Simulation summary

Crystal, Case, Method, Remark, Result
amorphous InGaO_x (In/Ga = 1/1), "In atom (bonded to 5 O; to 6 O without the defect; 2.06 Å from the defect) at an O vacancy (charge +2; the missing O was bonded to 1 In and 2 Ga; nearest metals In at 2.1 Å, Ga at 2.2 Å, Ga at 2.3 Å, Ga at 2.7 Å and Ga at 3.2 Å)", r2SCAN meta-GGA, "such values missed their lab check, which had only other elements; a learned potential made the glass; includes a lasting rearrangement of the glass", ¹¹⁵In quadrupolar coupling constant C_Q 316 MHz; electric field gradient asymmetry parameter 0.57
amorphous In-Ga-Zn-O (In:Ga:Zn = 1:2:1), "In atom (with a share of the trapped electrons; neighbours O at 2.09, 2.12 and 2.21 Å; nearest metal Ga at 2.56 Å; 6.19 Å from the defect) at interstitial H (charge -1; as a hydroxyl; nearest metals Zn at 2.3 Å, Ga at 2.4 Å, Zn at 2.9 Å, In at 2.9 Å and Ga at 3.0 Å)", r2SCAN meta-GGA, "such values missed their lab check, which had only other elements; a learned potential made the glass; metals trap two of the electrons, and in HSE06 such forms are almost never as stable as charge +1; includes a lasting rearrangement of the glass", ¹¹⁵In quadrupolar coupling constant C_Q -394 MHz; electric field gradient asymmetry parameter 0.56
amorphous In-Ga-Zn-O (In:Ga:Zn = 5:1:6), "In atom (bonded to 6 O at 2.05 to 2.43 Å), quenched sample no. 2, free of defects", HSE06 on r2SCAN geometries, "such values missed their lab check, which had only other elements; a learned potential made the glass", ¹¹⁵In quadrupolar coupling constant C_Q -253 MHz
a-In2O3, "In atom (bonded to 6 O at 2.08 to 2.31 Å), quenched sample no. 1, free of defects", HSE06 on r2SCAN geometries, "such values missed their lab check, which had only other elements; a learned potential made the glass", ¹¹⁵In quadrupolar coupling constant C_Q 248 MHz